Relaxed structures from a DFT study of the recoil ejection of N from the surface of initially bare Cu(110), then modified (added N: 5.6 per nm²)

They can include metastable forms, forms that only their symmetry keeps from distorting, and reference structures, such as a clean host or a free molecule. Many lattices were held, and may come from another functional. Learned potentials proposed many of the starting structures, and made any amorphous part.

A slab (64 Cu and 4 N atoms), relaxed in r2SCAN with the first 24 atoms held:
68
Lattice="10.07 0 0 0 7.1206 0 0 0 24.1" pbc="T T F"
Cu 1.259 1.78 2
Cu 3.776 1.78 2
Cu 6.294 1.78 2
Cu 8.811 1.78 2
Cu 1.259 5.34 2
Cu 3.776 5.34 2
Cu 6.294 5.34 2
Cu 8.811 5.34 2
Cu 0 0 3.259
Cu 2.518 0 3.259
Cu 5.035 0 3.259
Cu 7.552 0 3.259
Cu 0 3.56 3.259
Cu 2.518 3.56 3.259
Cu 5.035 3.56 3.259
Cu 7.552 3.56 3.259
Cu 1.259 1.78 4.518
Cu 3.776 1.78 4.518
Cu 6.294 1.78 4.518
Cu 8.811 1.78 4.518
Cu 1.259 5.34 4.518
Cu 3.776 5.34 4.518
Cu 6.294 5.34 4.518
Cu 8.811 5.34 4.518
Cu 2.511 0 5.799
Cu 5.038 0 5.8
Cu 7.561 0 5.821
Cu 10.065 0 5.814
Cu 2.511 3.56 5.799
Cu 5.038 3.56 5.8
Cu 7.561 3.56 5.821
Cu 10.065 3.56 5.814
Cu 3.777 1.78 7.047
Cu 3.777 5.34 7.047
Cu 1.248 1.78 7.086
Cu 6.289 1.78 7.098
Cu 8.824 1.78 7.127
Cu 1.249 5.34 7.086
Cu 6.289 5.34 7.098
Cu 8.824 5.34 7.127
Cu 2.527 0 8.323
Cu 5.013 0 8.345
Cu 2.527 3.56 8.323
Cu 5.013 3.56 8.345
Cu 0.012 0 8.396
Cu 7.552 0 8.368
Cu 0.012 3.56 8.396
Cu 7.552 3.56 8.368
Cu 3.799 1.78 9.531
Cu 3.799 5.34 9.531
Cu 1.296 1.78 9.637
Cu 6.215 1.78 9.64
Cu 1.296 5.34 9.638
Cu 6.214 5.34 9.64
Cu 8.862 1.78 9.733
Cu 8.862 5.34 9.733
Cu 2.717 0 10.804
Cu 2.717 3.56 10.804
Cu 0.052 0 11.007
Cu 0.052 3.56 11.007
Cu 7.58 0 11.062
N 7.445 1.78 11.063
Cu 7.58 3.561 11.062
N 7.445 5.34 11.063
Cu 1.548 1.78 12.235
Cu 1.548 5.34 12.235
N 1.491 0 12.26
N 1.491 3.56 12.26
